DFT results

Measurements on GaP0.6As0.4 (alloy, F-43m) find a smallest direct gap of 2.16 eV (polycrystal, 1e+17 carriers per cm³, 300 K, electroreflectance). According to HSE06, tetragonal Ga₅P₃As₂ (I4̄m2) (same cell size and shape as In₅P₃As₂) has a calculated smallest direct gap of 0.207 eV.